Simulation summary

initially unpassivated copper (110) surface with nitrogen adsorbed to an areal density of 2.8 atoms/nm², 0.72 nm^2 surface supercell by r²SCAN+rVV10 -> number of broken back bonds per cell 0.0
initially unpassivated aluminum (111) surface with oxygen adsorbed to an areal density of 3.6 atoms/nm², 0.83 nm^2 surface supercell by r²SCAN+rVV10 -> number of broken back bonds per cell 0.0
initially unpassivated rhodium (100) surface with oxygen adsorbed to an areal density of 20.9 atoms/nm², 1.15 nm^2 surface supercell by r²SCAN+rVV10 (remark: a rebuilt layer, which a real surface needn't reach; its electronic state is in doubt; r2SCAN+rVV10's magnetism here may be an artefact; this coverage is unstable against its neighbours, or a lower structure was missed) -> number of broken back bonds per cell 56
initially unpassivated iridium (111) surface with bromine adsorbed to an areal density of 11.8 atoms/nm², 0.76 nm^2 surface supercell by r²SCAN+rVV10 (remark: a rebuilt layer, which a real surface needn't reach) -> number of broken back bonds per cell 9
fluorinated ZnO(10-10) (wurtzite, rearranged, with F) following O → 2 F substitution at 3.0 sites/nm², 1.34 nm^2 surface supercell by r²SCAN+rVV10 (remark: a rebuilt layer, which a real surface needn't reach) -> number of broken back bonds per cell 4
silicon (111) surface, fully hydrogen-terminated with one H per top Si atom, after adsorbing 5.2 HCl per nm², 1.15 nm^2 surface supercell by r²SCAN+rVV10 (remark: a rebuilt layer, which a real surface needn't reach) -> number of broken back bonds per cell 6
initially bare α-Al2O3(0001), after adsorbing 15.3 HF per nm², 1.37 nm² cell by r²SCAN+rVV10 (remark: a rebuilt layer, which a real surface needn't reach) -> number of broken back bonds per cell 49
a rearranged form of hydroxylated hexagonal La2O3(0001), with OH, after adsorbing 6.7 HF per nm², 1.20 nm² cell by r²SCAN+rVV10 (remark: a rebuilt layer, which a real surface needn't reach) -> number of broken back bonds per cell 15
initially unpassivated platinum (111) surface with oxygen adsorbed to an areal density of 22.5 atoms/nm², 0.80 nm^2 surface supercell by r²SCAN+rVV10 (remark: a rebuilt layer, which a real surface needn't reach; r2SCAN+rVV10's magnetism here may be an artefact) -> number of broken back bonds per cell 37
hydroxylated monoclinic ZrO2(-111) with a bridging OH coverage of 4.5 per nm², in which 3.0 OH per nm² have been replaced by Cl, 1.33 nm^2 surface supercell by r²SCAN+rVV10 -> number of broken back bonds per cell 0.0
m-HfO2(-111), initially bare, θ(HBr) = 0.8 nm⁻², 1.31 nm^2 surface supercell by r²SCAN+rVV10 -> number of broken back bonds per cell 0.0
4H-SiC(0001) slab with each top Si singly terminated by OH, after one-for-one replacement of OH with Cl to a coverage of 6.1 Cl/nm², 0.98 nm^2 surface supercell by r²SCAN+rVV10 (remark: on the hexagonally stacked one of this polytype's two terraces; the starting surface has a lower form) -> number of broken back bonds per cell 0.0